Calculated properties

crystal & symmetry & case & functional & remark & result \\
\hline
4H-SiC & P63mc & Ag on Si's site, on the hexagonal site of Si, net spin 2 μB at charge -1 and 1 μB at charge -2 & DD-r2SCAN + one-dimensional multiphonon theory with HSE06 coupling & the spin is unsure; from an extrapolated curve; other routes probably dominate; such values missed their lab check badly, and real capture can be far faster & electron capture cross section by direct multiphonon emission at room temperature for the defect in charge state -1 1.1e-22 cm² \\
gas-phase dissociative ionization e⁻ + SiH3(CH2tBu) → SiH3⁺ + CH2tBu + 2 e⁻ & - & - & CCSD(T)//ωB97X-D3(BJ) & not checked against measurements & minimum energy thermochemically required for the reaction at 0 K 11.71 eV \\
AlMe2Cl adsorbed on bare Si0.5Ge0.5(100), with buckled dimers (p(2×2)) & - & coverage 0.82 per nm², reacted: split into AlCH3Cl (on Ge and Si) and CH3 (on Si), 1 Al-C bond opened & ωB97M-V//r2SCAN+rVV10 & the same calculation in r2SCAN+rVV10 missed its lab check; one random arrangement of the alloy; counts from the monomer, though the vapour can be largely dimers; other products may be lower & energy change on reactive adsorption of the gas-phase molecule (negative if exothermic) -2.60 eV \\
amorphous indium gallium zinc oxide with an atomic ratio of In:Ga:Zn = 3:2:1 & - & In atom (neighbours O at 2.02, 2.07, 2.17, 2.22, 2.35 and 2.49 Å; nearest metal In at 3.09 Å; 2.64 Å from the defect) at interstitial H (charge +1; as a hydroxyl; nearest metals Ga at 2.4 Å, In at 2.6 Å, In at 2.9 Å, In at 2.9 Å and In at 3.1 Å) & r2SCAN ΔSCF & not checked against measurements; a learned potential made the glass; includes a lasting rearrangement of the glass; without the cell's charged background, about 0.2 eV higher per unit of positive charge & EB(In 3d) − ⟨EB(In 3d, defect-free film)⟩ 0.30 eV \\